First-principles data

NiCo2SiGe in P-6m2; PET-OMat-S (machine-learned potential); volume: 12 Å³/atom